{"formula": "tetragonal Cd2ZrTiO4S2", "sg": "I4mm", "xc": "MACE-MPA-0 (machine-learned potential)", "atomic volume [Å³ per atom]": 16.6}